Within transition-state theory on optB88-vdW//r2SCAN+rVV10, the reaction [CH2O3S]H* + RuO4 → [CH2O3S]ORuO2(OH)* at a full inhibitor layer of methanesulfonic acid (bound by MeSO3H + OH* → CH3SO3* + H2O; 3.4 per nm²), less one molecule per cell, on a-SiO$_2$ (4.1 OH/nm²) (1.45 nm² cell, gas at 10 Pa) (remark: not checked against measurements; an unconfirmed saddle; one patch of a glass that a learned potential made; the slab has a lower form; with estimated vibrations) is found to have a Arrhenius activation energy of the reaction from the adsorbed state (250 °C) of 1.43 eV, a log10 of the rate constant of the reaction from the adsorbed state in s⁻¹ (250 °C) of -2.2, a log10 of the reverse rate constant in s⁻¹ (250 °C) of -1.6 and a log10 of the reaction probability per collision (250 °C) of -12.2.